Calculated properties

We ran r²SCAN+D3(BJ)-ATM on LaLuSe3 (Pnma) and found that its low-frequency dielectric constant is 19.1.
When triclinic Cd4 Hg2 S4 Se1 Te1 (P1) (ε_biax = +4.5% in the (001) plane) is calculated with MACE-MPA-0 (machine-learned potential), the strain energy is 24.50 meV/atom and the average in-plane stress (σxx + σyy)/2 (tensile > 0) is 2.994 GPa.